| crystal | system | functional | remark | result |
|---|---|---|---|---|
| gas-phase reaction Mg(acac)2(NH3) → Mg(acac)2 + NH3 | acac: acetylacetonato | a collision-limit estimate on CCSD(T)//PBE0-D3(BJ) | not checked against measurements | maximum possible log10 k∞ at 200 °C, k∞ in s⁻¹ 10.3; maximum possible log10 k∞ at 300 °C, k∞ in s⁻¹ 11.3; maximum possible log10 k∞ at 400 °C, k∞ in s⁻¹ 12.0 |
| Cu(100) under 3% of biaxial tension | - | DFT (PBEsol) | - | work function φ 4.58 eV |
| pristine TiN(100) | reaction BuCN → C5H8N* + H* (by C-H scission, on the surface's metal atoms; BuCN = pentanenitrile), 1.16 nm² of surface per supercell | r²SCAN+rVV10 | this method missed its lab check on barriers | activation barrier relative to the adsorbed state 1.35 eV; saddle-point energy relative to the isolated reactants 0.30 eV |
| the gas-phase ion-pair formation e⁻ + AlH2(PH3) → AlH2⁻ + PH3⁺ + e⁻ | - | CCSD(T)//ωB97X-D3(BJ) | not checked against measurements | thermochemical threshold at 0 K 9.26 eV |